Computed values

With r²SCAN+rVV10, we obtain for TlAgHgTe2 (Pmc21) a theoretical density of 8.54 g cm⁻³, a decomposition energy (negative if stable) of 33 meV/atom and a cohesive energy of 2.43 eV per atom. Calculations on ZnScNb2N5 (Cm) with r2SCAN yield a formation energy from the elements of -1.09 eV per atom.